Simulation summary

According to r2SCAN, In₂PAs [P-4m2, tetragonal] has a lowest q = 0 optical phonon frequency ν_opt (minus sign if imaginary) of 49.74 1/cm.

At the HSE06+D3(BJ) level, Pt₃PdSe₈ [R-3m, rhombohedral] (remark: doubtful: it includes the strain energy of another functional's geometry) shows a formation energy of -0.38 eV/atom.

At the HSE06 level, KRb₃Li₄Te₄ [I4mm, tetragonal] ((001) plane strained biaxially by -0.5%) shows an out-of-plane strain normal to (001) of 0.461 %.

At the AM05 level, SbTlF₆ [R-3, rhombohedral] shows an elastic modulus C33 of 13.25 GPa, an elastic modulus C44 of 7.45 GPa, a ν_VRH of 0.295, a vL (polycrystal) of 1.751 km/s, a polycrystalline shear wave velocity of 0.944 km/s and a ΘD (elastic) of 114.3 K.

At the HSE06 level, AcMnTeO₆ [P-31c, trigonal] shows a magnetic moment of 0.44 μB/atom.

According to optB88-vdW, Ti₃IrNi₃Si₅ [R3m, rhombohedral] has a density of electronic states g(E) within roughly 0.4 eV on either side of the Fermi level of 0.479 states/eV per atom.

At the r2SCAN level, Na₂SiMoN₄ [I-4, tetragonal] (at the lattice parameters of Na₂GeMoN₄) shows a modulus of rigidity (Hill average) of 49.11 GPa, a Young's modulus (Voigt–Reuss–Hill average) of 119.1 GPa, an elastic modulus C11 of 137.8 GPa, an elastic modulus C12 of 14.25 GPa and an elastic modulus C13 of 51.40 GPa.

At the mBEEF level, VPt2SSe5 [P3m1] (no spin) shows a density of electronic states g(E) within roughly 0.4 eV on either side of the Fermi level of 0.467 states/eV per atom.